compound; case; theory; remark; result
α-cristobalite SiO2(101) with 4.9 Q3 silanols (single Si-OH) per nm²; "reaction O-SbI2* + H2O → O-SbI(OH)* + HI (co-reactant's ligand exchange; following O-H* + SbI3 → O-SbI2* + HI; the grafted Sb is bonded to one O of the surface), 1.63 nm² cell"; r2SCAN+rVV10; not checked against measurements; "E_ads of the unreacted molecule (negative = bound) -0.74 eV; ΔE_rxn from the separated reactants to the separated products 0.60 eV; reaction energy from separated reactants to adsorbed products, before desorption 0.31 eV; E_des of the gaseous product 0.30 eV"
RuCl2(CO)3* dissociation into RuCl2(CO)2* and CO* on Ru(0001) with 3.9 preadsorbed C2H5 per nm²; 1.02 nm² cell; harmonic transition-state theory on RPBE//rev-vdW-DF2; may be too fast, as any rise to the separated fragments isn't counted; "log10 of the forward rate coefficient in s⁻¹ at 200 °C 5.8; log10 of the forward rate coefficient in s⁻¹ at 300 °C 7.0; log10 of the forward rate coefficient in s⁻¹ at 400 °C 7.9; log10 of the reactive sticking probability at 300 °C, assuming no blocking by the layer -1.0"
β-Si3N4(0001) surface with 6.0 NH2/nm² and 6.0 NH/nm²; reaction N-H* + Mg(EtCp)2 → N-Mg(EtCp)* + EtCpH (first ligand exchange), 1.50 nm² cell; r2SCAN+rVV10; -; final length of the Mg-N bond formed in the reaction 2.01 angstrom
baddeleyite (zirconia); beryllium dopant on a zirconium site (Be_Zr), net spin 1 μB at charge -1 and 0 μB at charge -2; HISS; "it has rearranged away from the named sites; one charge is never the lowest (negative U)"; "configuration-coordinate difference ΔQ between the q = -1 and q = -2 equilibrium geometries 2.56 amu^½ Å; largest atom displacement on changing charge state, -1/-2 0.22 angstrom"